Computed values

| Compound | System | Functional | Remark | E_vac − E_F [eV] |
|---|---|---|---|---|
| MoS₆W | 2D form | DFT (PBE) | doubtful | 5.16 |
| HfTaSSe3 | sheet, +1.6% biaxial strain in its plane | AM05 | - | 4.87 |
| TaWS2Se2 | sheet, +1.5% biaxial strain in its plane | PW91 | doubtful | 5.76 |
| WMoS4 | sheet | PBE+SOC | - | 5.66 |
| Mo₂ReS₃Se₃ | 2D form, +1% biaxial strain in its plane | DFT (PBE) | doubtful | 4.05 |
| MoReSe₄ | 2D form | DFT (PBEsol) | - | 4.32 |
| LiSe4Br | sheet | revPBE | - | 5.16 |
| NiClI | sheet, +0.5% biaxial strain in its plane | DFT (PBEsol) | doubtful | 5.90 |
| FeS | 2D form | DFT (PBE) | - | 4.85 |
| MoS₄Se₂Ti₂ | 2D form, on the lattice of W2MoS4Se2 | DFT (PBEsol) | doubtful | 5.99 |
| ClY | 2D form | DFT-LDA | - | 4.93 |
| Cl₆CrV | 2D form, +3% biaxial strain in its plane | DFT (PBEsol) | - | 5.87 |